DFT results

[r2SCAN] tetragonal Ti3In (space group I4/mmm, tetragonal): volume = 18.2 Å³/atom